Simulation summary

formula, space group, case, functional, remark, result
C, Fd-3m, "vacancy of C next to a vacancy of C, charge +1, spin 1/2, about Cs symmetry, nucleus: C with 3 C at 1.49 to 1.51 Å, with the most spin, mean of 2 alike", HSE06 hybrid DFT, may be spin-contaminated, isotropic ¹³C hyperfine coupling a 157 MHz; axial ¹³C hyperfine coupling b (A∥ = a + 2b) 44.9 MHz; net spin on the atom (in its Voronoi cell) 0.437 electrons; net s spin on the atom (in its PAW sphere) 0.030 electrons; net p spin on the atom (in its PAW sphere) 0.249 electrons
4H-silicon carbide, P6_3mc, "oxygen incorporated on the carbon sublattice adjacent to oxygen incorporated on the carbon sublattice, 4H polytype, charge -1, spin 1/2, on the hexagonal site of C and the hexagonal site of C, about C1 symmetry, nucleus: C with 4 Si at 1.86 to 1.94 Å, 4.68 Å from the atom with the most spin", PBEsol on HSE06 geometries, -, isotropic ¹³C hyperfine coupling a 29.9 MHz; axial ¹³C hyperfine coupling b (A∥ = a + 2b) 2.15 MHz; net spin on the atom (in its Voronoi cell) 0.025 electrons
α-quartz silicon dioxide, -, "carbon incorporated on the oxygen sublattice adjacent to germanium incorporated on the silicon sublattice, charge -1, spin 1/2, about C1 symmetry, nucleus: C with 1 Si at 1.76 Å and 1 Ge at 1.82 Å, part of the defect and with the most spin", PBEsol on HSE06 geometries, -, isotropic ¹³C hyperfine coupling a 51.0 MHz; axial ¹³C hyperfine coupling b (A∥ = a + 2b) 63.5 MHz; net spin on the atom (in its Voronoi cell) 0.792 electrons
sapphire (aluminum oxide), -, "carbon incorporated on the oxygen sublattice adjacent to nitrogen incorporated on the oxygen sublattice, charge 0, spin 1/2, about C1 symmetry, nucleus: C with 1 N at 1.54 Å and 3 Al at 1.94 to 2.04 Å, part of the defect and with the most spin", PBEsol on HSE06 geometries, -, isotropic ¹³C hyperfine coupling a 41.1 MHz; axial ¹³C hyperfine coupling b (A∥ = a + 2b) 56.3 MHz; net spin on the atom (in its Voronoi cell) 0.577 electrons